First-principles data

Crystal	Symmetry	Functional	Surface energy per unit area [J m-2]
Al2MgP4Si (1 2 0)	Pmn21, No. 31	r2SCAN+rVV10	1.0